Simulation summary

Al3Sc(111) slab with one Ge atom substituted at the Sc site 4.9 Å below its Al/Sc-terminated surface; BEEF-vdW on rescaled rev-vdW-DF2 geometries (remark: the same calculation in rev-vdW-DF2 missed its lab check on pure metals); Ge_Sc defect formation energy with chemical potentials from solid Ge and solid Sc 3.02 eV
Rh(111) slab with a single S-for-Rh substitution at 2.2 Å depth; RPBE on rescaled rev-vdW-DF2 geometries (remark: the same calculation in rev-vdW-DF2 missed its lab check on pure metals); substitution energy ΔE_sub (S reservoir: H2S gas minus H2, Rh reservoir: solid Rh) 1.20 eV; energy of the impurity at this site relative to the same kind of site 4.3 Å deep (negative means more stable here) -0.34 eV
Ir(100) slab with a single W-for-Ir substitution at 3.8 Å depth; rev-vdW-DF2 (remark: this method missed its lab check on pure metals; the real surface reconstructs, unlike this one); W_Ir defect formation energy with chemical potentials from solid W and solid Ir -0.95 eV
Si-terminated IrSi(011) slab with N substituted at one Si site 2.7 Å below the surface, N relaxes to an off-site position, axes chosen so that b < a < c; rev-vdW-DF2 (remark: this method missed its lab check on pure metals); E_subst for N replacing Si, with μ(N) = E(NH3, gas) − (3/2)E(H2, gas) and μ(Si) = E(solid Si) per atom 4.31 eV; energy of the impurity at this site relative to the same kind of site 4.5 Å deep (negative means more stable here) -0.78 eV
Cu in place of one Si atom 3.8 Å below the Co/Si-terminated CoSi2(110) surface; RPBE on rescaled rev-vdW-DF2 geometries (remark: the same calculation in rev-vdW-DF2 missed its lab check on pure metals); Cu_Si defect formation energy with chemical potentials from solid Cu and solid Si 1.34 eV
Hf substituting for one Mo atom 4.0 Å beneath the stepped Mo(321) surface; RPBE on rescaled rev-vdW-DF2 geometries (remark: the same calculation in rev-vdW-DF2 missed its lab check on pure metals); Hf_Mo defect formation energy with chemical potentials from solid Hf and solid Mo -0.37 eV
substitutional In on one Al site 4.7 Å below the Al-terminated θ-CuAl2(001) surface; rev-vdW-DF2 (remark: this method missed its lab check on pure metals); E_subst for In replacing Al, with μ(In) = E(InH3, gas) − (3/2)E(H2, gas) and μ(Al) = E(solid Al) per atom -1.45 eV
Nb incorporated at one Si lattice site in the surface plane of NiSi(111) with mixed Ni–Si termination, indices refer to a cell with b < a < c; BEEF-vdW on rescaled rev-vdW-DF2 geometries (remark: the same calculation in rev-vdW-DF2 missed its lab check on pure metals); Nb_Si defect formation energy with chemical potentials from solid Nb and solid Si 1.13 eV; energy of the impurity at this site relative to the same kind of site 4.9 Å deep (negative means more stable here) -0.38 eV